We ran ωB97M-V//PBE0-D3(BJ) in PySCF on the gas-phase reaction MgEtCl → MgCl + Et (remark: not checked against measurements) and found that its bond dissociation enthalpy at 298 K is 244.5 kJ/mol.
When the gas-phase reaction RuCp(allyl)(CO) → RuCp(allyl) + CO is calculated with ωB97M(2)//PBE0-D3(BJ) (remark: this method missed its lab check), the bond dissociation enthalpy at 298 K is 213.1 kJ/mol.
We ran PBE0-D3(BJ) on the gas-phase reaction Te(vinyl)2 → Te(vinyl) + vinyl (remark: not checked against measurements) and found that its bond dissociation enthalpy at 298 K is 254.2 kJ/mol and its reaction entropy at 298 K and 1 bar is 168 J/(mol K).
We ran CCSD(T)//PBE0-D3(BJ) on the gas-phase reaction SiH3(SH) → SiH3 + SH (remark: not checked against measurements) and found that its bond dissociation enthalpy at 298 K is 361.5 kJ/mol.